{"compound": "Cu2ZnSnSe2S2", "space_group": "Fmm2", "method": "DFT-r2SCAN", "max. principal κL (300 K, BTE, r2SCAN) [W m-1 K-1]": 8.19}